[transition-state theory on HSE06-D3(BJ)//r²SCAN+rVV10] non-crystalline SiO2 with 4.1 surface OH groups per square nanometer, reaction OH* + PhPO3H2 → C6H6O3P* + H2O (PhPO3H2 = phenylphosphonic acid), cell footprint 1.45 nm², gas pressure set to 10 Pa (remark: not checked against measurements; one patch of a glass that a learned potential made; the slab has a lower form): Arrhenius activation energy of desorption of the gaseous product (250 °C) = 0.55 eV, log10 of the rate constant of desorption of the gaseous product in s⁻¹ (250 °C) = 10.0
[transition-state theory on ωB97M-V//r²SCAN+rVV10] amorphous Ta2O5 with 4.7 OH per nm², carrying the product of O-H* + Ru(dmbd)(CO)3 → O-Ru(CO)3(dmbd·H)*, reaction Ru(CO)3(dmbd·H)* + H2 → RuH(CO)3* + dmbd·H2, cell footprint 1.27 nm², gas pressure set to 10 Pa (remark: not checked against measurements; one patch of a glass that a learned potential made; the precursor's own reaction is doubtful; the slab has a lower form): Arrhenius activation energy of desorption of the gaseous product (250 °C) = 0.93 eV, log10 of the rate constant of desorption of the gaseous product in s⁻¹ (250 °C) = 9.2
[transition-state theory on optB88-vdW//r²SCAN+rVV10] β-Si3N4(0001) with 6.0 OH and 6.0 NH per nm², reaction O-H* + Ru(EtCp)2 → O-Ru(EtCp)* + EtCpH (Ru(EtCp)2 = bis(ethylcyclopentadienyl)ruthenium), 1.50 nm² cell, gas at 10 Pa (remark: not checked against measurements; the slab has a lower form): Arrhenius activation energy of desorption of the gaseous product (250 °C) = 1.25 eV, log10 of the rate constant of desorption of the gaseous product in s⁻¹ (250 °C) = 7.6
[transition-state theory on r²SCAN+rVV10] amorphous HfO2 with 6.7 OH per nm², reaction O-H* + SiMe(NMe2)3 → O-SiMe(NMe2)2* + HNMe2 (SiMe(NMe2)3 = tris(dimethylamino)(methyl)silane), 1.19 nm² cell, gas at 10 Pa (remark: not checked against measurements; one patch of a glass that a learned potential made): Arrhenius activation energy of desorption of the gaseous product (250 °C) = 0.44 eV, log10 of the prefactor of desorption of the gaseous product in s⁻¹ (250 °C) = 15.9, log10 of the rate constant of desorption of the gaseous product in s⁻¹ (250 °C) = 11.7
[transition-state theory on optB88-vdW//r²SCAN+rVV10] non-crystalline Al2O3 with 7.2 surface OH groups per square nanometer, reaction CH3S* + H* → MeSH at a full inhibitor layer of methanethiol (bound by MeSH + OH* → CH3S* + H2O; 4.5 per nm²), slab cell with a surface area of 1.11 nm² (remark: r2SCAN+rVV10 missed its lab check on layers' densities and losses; one patch of a glass that a learned potential made; the slab has a lower form; with estimated vibrations): Arrhenius activation energy of desorption of the gaseous product (250 °C) = 1.04 eV, log10 of the rate constant of desorption of the gaseous product in s⁻¹ (250 °C) = 6.9